Relaxed structures from a DFT study of an O vacancy near the interface of monoclinic HfO2(001) on amorphous SiO2

They can include metastable forms and reference structures, such as a clean host or a free molecule. Learned potentials proposed many of the starting structures, and made any amorphous part.

A reaction's end (HHf50O177Si39, charge +1), relaxed in r2SCAN:
267
Lattice="11.4649 0 0 0.1224 11.5557 0 0 0 26.6217" pbc="T T T"
O 0.533 4.096 0.041
O 10.497 1.843 0.095
O 7.918 8.836 0.107
O 3.45 11.327 0.078
O 1.167 6.731 0.199
O 2.888 8.622 0.156
O 6.137 4.154 0.288
O 2.778 2.294 0.491
O 9.652 5.307 0.54
O 7.468 0.242 0.6
O 0.602 9.308 0.593
Hf 5.7 11.406 0.641
O 5.433 6.986 0.756
Hf 3.519 6.725 0.935
Hf 9.965 9.025 0.977
Hf 0.786 2.259 1.204
Hf 7.741 4.503 1.224
Hf 9.123 0.806 1.384
Hf 4.731 3.165 1.37
Hf 2.424 10.144 1.497
Hf 0.12 5.596 1.574
O 3.606 4.853 1.736
Hf 6.78 7.995 1.662
O 1.161 0.349 1.805
O 8.286 2.692 1.781
O 5.8 9.74 1.869
O 10.63 7.376 2.003
O 5.46 1.42 2.356
O 10.159 10.709 2.411
O 0.906 3.797 2.537
O 7.735 6.18 2.454
O 10.768 1.824 2.722
O 8.591 8.695 2.707
O 6.288 4.019 2.812
O 1.744 6.288 2.779
O 3.79 10.947 2.825
O 3.523 2.824 3.219
O 10.338 5.162 3.243
O 8.159 0.573 3.279
O 1.345 9.855 3.438
O 5.851 7.579 3.481
Hf 0.084 0.157 3.671
Hf 7.141 2.301 3.686
Hf 2.631 4.584 3.684
Hf 9.471 7.002 3.706
Hf 4.828 9.349 3.752
H 2.052 10.302 3.949
Hf 3.97 1.049 4.043
Hf 8.652 10.312 4.108
Hf 10.845 3.416 4.168
Hf 6.314 5.685 4.17
Hf 1.784 7.814 4.193
O 1.904 0.748 4.425
O 6.644 10.053 4.442
O 8.844 3.069 4.492
O 4.314 5.376 4.472
O 11.22 7.607 4.537
O 5.858 1.319 5.029
O 1.309 3.642 5.101
O 8.216 5.943 5.11
O 3.646 8.232 5.116
O 10.541 10.592 5.051
O 11.122 1.51 5.326
O 6.591 3.785 5.383
O 2.059 6.078 5.41
O 8.948 8.403 5.367
O 4.358 10.716 5.358
O 3.582 2.042 5.9
O 1.373 8.955 5.94
O 8.267 11.298 5.934
O 10.488 4.398 5.971
O 5.953 6.587 6.048
Hf 1.584 1.73 6.301
Hf 6.27 10.956 6.31
Hf 8.464 4.059 6.36
Hf 3.941 6.337 6.392
Hf 10.851 8.625 6.355
Hf 9.889 0.42 6.733
Hf 5.315 2.741 6.724
Hf 0.769 5.055 6.816
Hf 7.7 7.346 6.797
Hf 3.109 9.642 6.772
O 2.141 11.44 7.048
O 8.958 2.24 7.127
O 4.365 4.524 7.141
O 6.706 9.117 7.091
O 11.316 6.857 7.226
O 10.879 10.273 7.646
O 6.205 1.04 7.656
O 1.649 3.34 7.716
O 8.573 5.648 7.771
O 4.005 7.943 7.756
O 0.094 1.285 7.942
O 4.779 10.51 7.942
O 7.006 3.623 7.997
O 2.444 5.906 8.042
O 9.348 8.19 8.028
O 8.823 0.081 8.524
O 4.273 2.424 8.54
O 2.014 9.296 8.525
O 11.157 4.706 8.628
O 6.666 7.029 8.681
Hf 7.904 1.875 8.918
Hf 1.086 11.111 8.891
Hf 3.322 4.201 8.995
Hf 5.666 8.801 8.957
Hf 10.225 6.515 9.083
Hf 4.698 0.592 9.3
Hf 0.158 2.888 9.389
Hf 9.38 9.824 9.371
Hf 7.097 5.204 9.454
Hf 2.493 7.545 9.475
O 2.702 0.249 9.673
O 7.39 9.533 9.722
O 9.633 2.438 9.865
O 5.092 4.883 9.865
O 0.528 7.093 9.925
O 11.264 10.123 10.208
O 6.59 0.836 10.255
O 2.025 3.17 10.309
O 8.969 5.377 10.407
O 4.433 7.727 10.391
O 0.455 0.988 10.548
O 7.331 3.289 10.543
O 5.135 10.226 10.521
O 2.83 5.598 10.647
O 9.689 7.92 10.722
O 4.314 1.612 11.077
O 2.114 8.827 11.12
O 8.968 10.949 11.138
O 11.253 3.856 11.266
Hf 2.309 1.202 11.545
O 6.715 6.102 11.521
Hf 9.214 3.616 11.608
Hf 7.058 10.454 11.613
Hf 4.708 5.906 11.651
Hf 0.116 8.241 11.724
Hf 6.129 2.186 11.809
Hf 10.752 11.527 11.845
Hf 3.861 9.457 11.916
Hf 1.554 4.583 12.053
Hf 8.412 7.02 12.391
O 7.522 8.748 12.367
O 3.028 11.134 12.354
O 5.005 3.844 12.498
O 1.466 6.866 12.585
O 10.995 9.822 12.716
O 9.639 1.652 12.797
O 7.214 0.658 12.883
O 2.538 2.879 12.856
O 4.016 7.691 13.004
O 0.701 0.65 13.146
O 7.607 3.063 13.057
O 9.352 4.925 13.104
O 5.463 10.496 13.093
O 10.485 7.058 13.166
O 3.285 5.379 13.288
O 4.777 1.58 13.613
Si 3.996 3.087 13.559
Si 2.72 6.875 13.607
Si 8.252 1.696 13.658
O 0.472 4.768 13.668
Si 10.587 5.577 13.953
Si 5.037 0.032 14.257
O 1.604 9.821 14.267
O 8.085 6.928 14.363
Si 0.844 11.292 14.476
O 3.882 3.502 15.07
O 2.306 7.403 15.081
O 3.936 11 15.092
O 10.799 11.036 15.062
O 8.212 1.667 15.279
O 6.146 0.239 15.398
Si 1.6 8.795 15.541
O 8.947 9.137 15.531
O 10.413 5.4 15.553
O 1.545 0.422 15.711
Si 8.23 7.68 15.768
O 11.509 8.63 15.921
Si 10.346 9.778 15.998
Si 6.898 1.381 16.246
Si 2.91 11.116 16.32
O 6.007 2.737 16.429
O 6.765 7.853 16.402
Si 4.615 3.584 16.496
O 2.418 9.601 16.699
O 4.79 5.164 16.768
O 9.049 6.935 16.984
Si 10.267 5.88 17.09
O 3.547 2.978 17.535
O 10.243 10.303 17.505
O 3.439 0.322 17.573
O 0.171 6.591 17.583
O 7.217 0.782 17.711
O 4.579 7.716 17.658
Si 6.091 8.32 17.778
Si 4.216 6.152 17.925
O 6.334 9.906 17.858
O 2.638 5.988 18.117
O 10.02 4.713 18.231
Si 3.095 1.691 18.383
O 1.518 1.699 18.698
Si 7.046 11.077 18.719
Si 1.227 6.373 18.781
Si 10.079 10.572 19.077
O 6.674 7.699 19.176
O 4.998 5.663 19.255
O 10.758 0.363 19.449
O 8.481 10.678 19.378
O 3.993 1.729 19.708
Si 10.729 4.387 19.688
O 0.678 5.179 19.723
O 1.374 7.717 19.65
Si 0.395 1.468 19.846
O 10.771 9.372 19.93
O 5.956 11.369 19.876
O 11.023 2.834 19.974
Si 6.167 6.437 20.049
O 7.41 5.461 20.326
Si 0.756 8.918 20.508
O 1.835 10.139 20.47
Si 4.837 0.778 20.694
O 9.825 4.867 20.949
O 1.194 1.018 21.21
O 5.865 1.701 21.521
O 5.494 6.825 21.486
O 3.694 -0.001 21.578
Si 8.352 5.011 21.558
Si 2.209 11.257 21.596
O 5.237 4.188 21.972
O 7.77 3.59 22.148
O 0.59 8.481 22.07
Si 6.269 2.999 22.363
Si 5.048 5.693 22.551
O 8.313 6.173 22.718
O 1.722 10.635 23.041
O 3.551 5.822 23.088
Si 0.766 9.349 23.419
O 6.075 2.489 23.903
O 6 5.808 23.861
Si 7.39 6.582 23.998
O 10.781 9.804 23.953
O 7.111 8.149 24.25
O 10.117 0.696 24.327
O 1.698 4.688 24.343
O 11.232 2.986 24.408
Si 3.214 5.17 24.537
O 8.281 10.4 24.498
O 3.538 1.424 24.569
O 1.355 8.456 24.641
O 10.697 5.508 24.757
Si 9.809 10.757 24.796
Si 4.813 2.432 24.882
O 4.125 3.882 24.934
Si 0.324 4.365 25.049
Si 11.087 1.61 25.19
O 8.13 6.025 25.343
Si 7.269 9.398 25.277
O 1.123 1.06 25.656
O 3.437 6.223 25.691
O 5.935 10.19 25.691
Si 9.681 6.221 25.783
Si 2.755 1.097 25.949
O 10.14 7.733 26.014
Si 1.376 8.227 26.23
O 5.22 1.817 26.354
O 9.985 10.758 26.419

A reaction's end (HHf50O177Si39, charge +1), relaxed in r2SCAN:
267
Lattice="11.4649 0 0 0.1224 11.5557 0 0 0 26.6217" pbc="T T T"
O 0.527 4.094 0.033
O 10.483 1.852 0.093
O 7.931 8.851 0.11
O 3.449 11.328 0.063
O 1.165 6.723 0.181
O 2.881 8.619 0.161
O 6.131 4.172 0.297
O 2.778 2.306 0.502
O 9.643 5.31 0.545
O 0.584 9.317 0.496
O 7.453 0.299 0.581
Hf 5.685 11.442 0.619
O 5.497 7.025 0.664
Hf 3.593 6.753 0.87
Hf 9.994 9.028 0.966
Hf 0.774 2.256 1.206
Hf 7.742 4.505 1.23
Hf 9.121 0.802 1.386
Hf 4.712 3.195 1.37
Hf 2.393 10.12 1.536
Hf 0.127 5.596 1.563
O 3.617 4.914 1.746
Hf 6.817 7.993 1.655
O 1.193 0.357 1.791
O 8.298 2.705 1.801
O 5.888 9.777 1.859
O 10.649 7.377 2.014
O 5.471 1.475 2.354
O 10.124 10.702 2.396
O 0.911 3.804 2.533
O 7.726 6.188 2.466
O 10.801 1.774 2.733
O 8.601 8.673 2.721
O 3.85 11.027 2.747
O 6.294 4.034 2.82
O 1.709 6.309 2.802
O 3.527 2.875 3.228
O 10.328 5.138 3.234
O 1.206 9.744 3.233
O 8.137 0.564 3.273
O 5.77 7.566 3.433
Hf 0.211 0.036 3.644
Hf 4.87 9.481 3.64
Hf 7.137 2.294 3.674
Hf 2.603 4.637 3.703
Hf 9.479 6.98 3.705
Hf 3.955 1.101 4.029
Hf 10.845 3.369 4.149
Hf 1.691 7.958 4.051
Hf 8.692 10.312 4.089
Hf 6.325 5.67 4.175
O 1.939 0.772 4.429
H 4.263 7.44 4.357
O 6.673 10.038 4.437
O 8.845 3.049 4.502
O 4.317 5.396 4.486
O 11.211 7.573 4.567
O 3.719 8.061 4.915
O 5.851 1.3 5.028
O 10.569 10.55 5.047
O 1.302 3.626 5.094
O 8.211 5.934 5.112
O 11.144 1.476 5.335
O 4.354 10.65 5.334
O 6.589 3.779 5.386
O 2.07 6.051 5.435
O 8.962 8.388 5.383
O 3.59 2.049 5.909
O 1.462 8.931 5.887
O 8.284 11.294 5.923
O 10.492 4.387 5.964
O 5.94 6.597 6.042
Hf 1.578 1.754 6.294
Hf 6.288 10.942 6.293
Hf 8.476 4.045 6.357
Hf 3.914 6.276 6.449
Hf 10.866 8.619 6.354
Hf 9.908 0.412 6.715
Hf 5.331 2.716 6.729
Hf 0.765 5.058 6.796
Hf 7.697 7.337 6.791
Hf 3.09 9.713 6.803
O 8.968 2.228 7.13
O 6.717 9.117 7.096
O 2.15 11.464 7.076
O 4.383 4.497 7.17
O 11.341 6.867 7.243
O 10.909 10.27 7.638
O 6.218 1.024 7.654
O 1.652 3.35 7.715
O 3.985 7.965 7.697
O 8.574 5.647 7.77
O 4.783 10.515 7.938
O 0.095 1.291 7.954
O 7.016 3.61 8.001
O 9.359 8.189 8.027
O 2.46 5.892 8.072
O 8.837 0.068 8.521
O 4.277 2.405 8.545
O 2.005 9.31 8.53
O 11.152 4.707 8.629
O 6.652 7.017 8.674
Hf 7.914 1.86 8.917
Hf 5.665 8.794 8.946
Hf 1.068 11.128 8.915
Hf 3.32 4.179 9.017
Hf 10.225 6.511 9.084
Hf 4.7 0.585 9.309
Hf 0.152 2.895 9.389
Hf 9.375 9.817 9.371
Hf 7.097 5.194 9.453
Hf 2.481 7.548 9.473
O 2.702 0.236 9.689
O 7.385 9.519 9.724
O 9.635 2.431 9.872
O 5.092 4.869 9.874
O 0.528 7.087 9.935
O 11.255 10.12 10.213
O 6.59 0.828 10.258
O 2.019 3.155 10.314
O 8.965 5.371 10.406
O 4.419 7.719 10.365
O 7.332 3.281 10.544
O 5.134 10.215 10.519
O 0.45 0.984 10.557
O 2.829 5.585 10.661
O 9.688 7.912 10.727
O 4.313 1.61 11.083
O 2.109 8.824 11.122
O 8.963 10.942 11.14
O 11.251 3.858 11.271
O 6.711 6.102 11.521
Hf 2.306 1.196 11.554
Hf 9.211 3.613 11.61
Hf 7.055 10.447 11.616
Hf 4.705 5.896 11.655
Hf 0.112 8.234 11.733
Hf 6.13 2.182 11.811
Hf 3.856 9.456 11.913
Hf 10.744 11.522 11.853
Hf 1.55 4.58 12.065
Hf 8.409 7.014 12.395
O 7.521 8.744 12.372
O 3.03 11.13 12.365
O 5.004 3.842 12.504
O 1.464 6.864 12.594
O 10.992 9.818 12.721
O 9.637 1.648 12.801
O 7.213 0.655 12.885
O 2.538 2.876 12.86
O 4.016 7.687 12.994
O 0.702 0.65 13.147
O 7.604 3.06 13.06
O 9.349 4.922 13.107
O 5.461 10.493 13.094
O 10.483 7.053 13.173
O 3.286 5.378 13.299
O 4.778 1.576 13.615
Si 3.995 3.081 13.564
Si 2.722 6.875 13.611
Si 8.25 1.693 13.662
O 0.468 4.765 13.679
Si 10.581 5.572 13.962
Si 5.038 0.028 14.259
O 1.605 9.824 14.271
O 8.087 6.925 14.367
Si 0.848 11.295 14.479
O 3.872 3.49 15.075
O 2.313 7.411 15.083
O 3.938 10.999 15.097
O 10.8 11.041 15.059
O 8.211 1.667 15.282
O 6.148 0.239 15.399
Si 1.603 8.8 15.546
O 8.952 9.139 15.525
O 10.402 5.391 15.559
O 1.548 0.427 15.713
Si 8.236 7.684 15.769
O 11.511 8.637 15.929
Si 10.347 9.784 15.997
Si 6.895 1.384 16.248
Si 2.912 11.121 16.326
O 6.005 2.742 16.425
O 6.77 7.859 16.4
Si 4.612 3.587 16.497
O 2.419 9.607 16.705
O 4.784 5.17 16.753
O 9.057 6.944 16.987
Si 10.268 5.881 17.096
O 3.551 2.986 17.544
O 10.237 10.32 17.5
O 3.441 0.331 17.576
O 0.182 6.582 17.574
O 7.211 0.79 17.715
O 4.584 7.72 17.657
Si 6.096 8.326 17.776
Si 4.224 6.154 17.921
O 6.335 9.912 17.855
O 2.647 5.991 18.128
O 10.018 4.724 18.245
Si 3.097 1.698 18.39
O 1.519 1.707 18.702
Si 7.044 11.082 18.721
Si 1.232 6.377 18.781
Si 10.077 10.584 19.073
O 5.021 5.658 19.238
O 6.686 7.704 19.17
O 10.757 0.374 19.448
O 8.48 10.687 19.379
O 1.372 7.728 19.639
O 3.995 1.734 19.714
Si 10.731 4.397 19.701
O 0.68 5.189 19.729
Si 0.396 1.476 19.852
O 10.77 9.381 19.918
O 5.952 11.369 19.877
O 11.026 2.843 19.982
Si 6.18 6.44 20.04
O 7.424 5.469 20.328
Si 0.753 8.928 20.499
O 1.835 10.146 20.464
Si 4.839 0.781 20.698
O 9.832 4.875 20.965
O 1.194 1.022 21.213
O 5.872 1.7 21.522
O 5.494 6.831 21.47
O 3.695 0.002 21.579
Si 8.356 5.017 21.569
Si 2.21 11.259 21.596
O 5.244 4.193 21.951
O 0.577 8.49 22.058
O 7.772 3.594 22.151
Si 6.269 3.004 22.359
Si 5.043 5.696 22.53
O 8.303 6.177 22.728
O 3.538 5.812 23.046
O 1.726 10.631 23.038
Si 0.775 9.341 23.415
O 5.98 5.819 23.85
O 6.057 2.506 23.899
Si 7.374 6.584 24.007
O 10.803 9.798 23.983
O 10.125 0.695 24.322
O 1.679 4.715 24.33
O 7.103 8.15 24.264
O 11.234 2.986 24.399
Si 3.199 5.183 24.502
O 8.291 10.393 24.487
O 3.518 1.444 24.569
O 1.386 8.419 24.603
O 10.671 5.495 24.752
Si 9.815 10.758 24.799
Si 4.792 2.45 24.875
O 4.107 3.903 24.926
Si 0.313 4.367 25.043
Si 11.083 1.615 25.192
O 8.109 6.013 25.35
Si 7.274 9.407 25.28
O 3.442 6.257 25.637
O 1.116 1.077 25.673
O 5.944 10.207 25.692
Si 9.663 6.213 25.782
Si 2.752 1.101 25.959
O 10.122 7.722 26.01
Si 1.384 8.214 26.197
O 5.206 1.846 26.348
O 9.966 10.775 26.424

A reaction's end (HHf50O177Si39, charge +1), relaxed in r2SCAN:
267
Lattice="11.4649 0 0 0.1224 11.5557 0 0 0 26.6217" pbc="T T T"
O 10.497 1.826 0.115
O 0.525 4.082 0.072
O 8.024 8.736 0.077
O 3.468 11.339 0.061
O 1.19 6.701 0.203
O 3.188 8.745 0.182
O 6.199 4.178 0.308
O 2.785 2.306 0.525
O 9.651 5.344 0.479
O 0.581 9.244 0.542
O 7.452 0.221 0.636
Hf 5.66 11.4 0.737
O 5.361 6.989 0.819
Hf 3.41 6.756 0.957
Hf 9.93 9.102 1.113
Hf 0.784 2.223 1.239
Hf 7.776 4.494 1.274
Hf 9.101 0.815 1.421
Hf 4.744 3.199 1.388
Hf 2.375 10.095 1.539
Hf 0.113 5.553 1.627
O 3.599 4.864 1.733
Hf 6.762 7.953 1.659
O 1.185 0.323 1.79
O 8.316 2.687 1.817
O 5.893 9.732 1.915
O 10.576 7.354 1.959
O 5.474 1.431 2.369
O 10.118 10.692 2.409
O 7.739 6.182 2.46
O 0.902 3.778 2.561
O 8.577 8.689 2.747
O 3.856 10.946 2.746
O 10.807 1.745 2.752
O 6.302 4.016 2.828
O 1.73 6.302 2.753
O 3.557 2.849 3.239
O 10.3 5.113 3.217
O 8.143 0.567 3.3
O 1.214 9.734 3.263
O 5.864 7.582 3.492
Hf 0.223 0.014 3.682
Hf 7.134 2.297 3.72
Hf 2.627 4.607 3.701
Hf 9.46 6.981 3.727
Hf 4.836 9.361 3.754
Hf 3.972 1.044 4.038
Hf 1.753 7.95 4.108
Hf 8.639 10.315 4.144
Hf 10.853 3.344 4.182
Hf 6.306 5.692 4.186
O 1.941 0.78 4.412
O 8.849 3.039 4.514
O 4.318 5.379 4.469
O 11.2 7.564 4.535
O 6.638 10.045 4.478
O 5.86 1.315 5.044
O 1.312 3.63 5.101
O 8.214 5.933 5.115
O 3.624 8.248 5.081
O 10.536 10.567 5.053
O 11.153 1.477 5.347
O 4.359 10.73 5.344
O 6.597 3.784 5.392
O 2.05 6.071 5.39
O 8.935 8.394 5.379
O 3.594 2.04 5.906
O 1.35 8.979 5.908
O 10.492 4.389 5.959
O 5.943 6.594 6.048
O 8.265 11.303 5.953
Hf 1.593 1.742 6.307
Hf 10.842 8.619 6.348
Hf 6.259 10.964 6.327
Hf 8.472 4.055 6.369
Hf 3.909 6.351 6.373
Hf 9.902 0.419 6.734
Hf 5.31 2.753 6.734
Hf 3.087 9.655 6.736
Hf 0.771 5.066 6.794
Hf 7.688 7.347 6.807
O 2.132 11.445 7.041
O 8.967 2.24 7.138
O 4.356 4.537 7.135
O 6.704 9.123 7.101
O 11.312 6.858 7.226
O 10.875 10.269 7.647
O 6.202 1.05 7.668
O 1.648 3.352 7.713
O 3.995 7.96 7.731
O 8.569 5.65 7.774
O 4.767 10.521 7.932
O 0.097 1.287 7.957
O 7.008 3.625 8.003
O 2.437 5.919 8.033
O 9.342 8.19 8.031
O 8.828 0.085 8.532
O 4.268 2.434 8.545
O 2.001 9.298 8.5
O 11.15 4.708 8.623
O 6.656 7.032 8.684
Hf 7.906 1.874 8.923
Hf 5.654 8.808 8.949
Hf 1.083 11.111 8.892
Hf 3.314 4.212 8.987
Hf 10.223 6.515 9.079
Hf 4.694 0.598 9.3
Hf 0.153 2.895 9.387
Hf 9.374 9.825 9.37
Hf 7.093 5.206 9.455
Hf 2.484 7.557 9.458
O 2.698 0.251 9.672
O 7.38 9.537 9.721
O 9.631 2.44 9.875
O 5.086 4.886 9.863
O 0.523 7.1 9.92
O 11.258 10.126 10.209
O 6.586 0.839 10.26
O 2.021 3.174 10.307
O 8.963 5.384 10.412
O 4.421 7.731 10.378
O 7.328 3.292 10.547
O 5.127 10.232 10.514
O 0.453 0.991 10.553
O 2.823 5.604 10.639
O 9.684 7.925 10.721
O 4.31 1.615 11.08
O 2.107 8.841 11.104
O 8.963 10.948 11.143
O 11.249 3.864 11.266
Hf 2.304 1.208 11.544
O 6.707 6.108 11.517
Hf 9.21 3.62 11.61
Hf 4.7 5.912 11.642
Hf 7.053 10.456 11.611
Hf 0.111 8.252 11.716
Hf 6.125 2.19 11.811
Hf 10.746 11.533 11.844
Hf 3.851 9.465 11.907
Hf 1.552 4.588 12.044
Hf 8.408 7.022 12.379
O 7.516 8.75 12.365
O 3.021 11.14 12.357
O 5 3.849 12.499
O 1.462 6.881 12.578
O 10.996 9.83 12.717
O 9.634 1.654 12.801
O 7.208 0.661 12.887
O 2.533 2.885 12.856
O 4.01 7.701 12.995
O 7.602 3.067 13.062
O 9.352 4.929 13.106
O 5.455 10.501 13.09
O 0.694 0.659 13.151
O 10.479 7.066 13.159
O 3.281 5.388 13.28
O 4.772 1.585 13.618
Si 3.99 3.092 13.559
Si 2.715 6.883 13.598
Si 8.246 1.699 13.66
O 0.476 4.779 13.663
Si 10.589 5.588 13.944
Si 5.03 0.034 14.254
O 1.602 9.827 14.267
O 8.071 6.924 14.353
Si 0.837 11.296 14.475
O 3.875 3.508 15.07
O 2.307 7.407 15.075
O 3.929 11.005 15.093
O 10.792 11.034 15.061
O 8.204 1.666 15.283
O 6.139 0.235 15.399
O 10.423 5.42 15.545
Si 1.598 8.796 15.535
O 8.944 9.125 15.531
O 1.536 0.423 15.717
Si 8.211 7.674 15.757
O 11.506 8.625 15.913
Si 10.342 9.77 15.99
Si 6.89 1.377 16.246
Si 2.902 11.116 16.32
O 5.998 2.732 16.433
O 6.745 7.869 16.384
Si 4.607 3.581 16.497
O 2.411 9.601 16.7
O 4.786 5.16 16.776
O 9.006 6.91 16.979
Si 10.244 5.879 17.081
O 3.54 2.973 17.538
O 10.24 10.296 17.499
O 3.434 0.316 17.577
O 0.118 6.621 17.61
O 4.558 7.719 17.641
O 7.207 0.777 17.713
Si 6.072 8.319 17.765
Si 4.184 6.157 17.909
O 6.314 9.904 17.869
O 2.6 6 18.065
O 10.02 4.683 18.199
Si 3.094 1.685 18.387
O 1.518 1.69 18.711
Si 7.038 11.072 18.722
Si 1.205 6.37 18.77
Si 10.073 10.56 19.068
O 6.653 7.679 19.156
O 4.926 5.679 19.266
O 8.476 10.667 19.374
O 10.756 0.347 19.451
O 3.993 1.724 19.714
Si 10.725 4.367 19.657
O 0.676 5.155 19.697
O 1.375 7.694 19.668
Si 0.39 1.453 19.851
O 10.767 9.358 19.917
O 5.961 11.37 19.89
O 11.014 2.818 19.975
Si 6.134 6.423 20.028
O 7.364 5.417 20.273
Si 0.747 8.905 20.502
O 1.833 10.12 20.479
Si 4.837 0.778 20.703
O 9.806 4.867 20.898
O 1.181 0.998 21.22
O 5.859 1.702 21.538
Si 8.333 5.015 21.5
O 5.505 6.818 21.485
Si 2.207 11.243 21.6
O 3.812 11.548 21.584
O 5.236 4.184 21.998
O 7.77 3.611 22.146
O 0.559 8.476 22.067
Si 6.275 2.999 22.378
Si 5.07 5.695 22.565
O 8.313 6.233 22.606
O 3.583 5.83 23.125
O 1.726 10.608 23.051
Si 0.748 9.34 23.413
O 6.062 5.833 23.847
O 6.101 2.489 23.92
Si 7.428 6.663 23.902
O 10.763 9.792 23.97
O 7.099 8.213 24.193
O 10.135 0.69 24.344
O 11.24 2.975 24.426
O 1.785 4.6 24.395
O 8.268 10.43 24.536
O 3.548 1.488 24.592
Si 3.271 5.182 24.583
O 1.308 8.412 24.645
O 10.813 5.506 24.723
Si 9.803 10.764 24.818
Si 4.851 2.454 24.921
O 4.221 3.932 25.003
Si 0.391 4.32 25.072
Si 11.1 1.601 25.218
O 8.261 6.189 25.219
Si 7.284 9.391 25.306
O 1.139 1.073 25.677
Si 9.771 6.202 25.72
O 3.442 6.283 25.693
O 5.939 10.111 25.793
O 10.447 7.717 25.935
Si 2.777 1.12 25.973
H 3.6 9.011 25.971
Si 0.669 8.03 26.08
O 5.244 1.833 26.388
O 9.987 10.735 26.435
